DFT results

We ran one-shot HSE06 on r²SCAN+rVV10 orbitals and geometries on a slab model of the monoclinic HfO2 (-111) surface (P21/c, free-standing, 6 cation layers) (bare, doped with 1 Nb for Hf and 1 N for O per 44 Å² cell, dopants in the second cation layer) (remark: not checked against measurements) and found that its solution energy (taking up monoclinic NbON and giving off monoclinic HfO2) is 0.400 eV per Nb.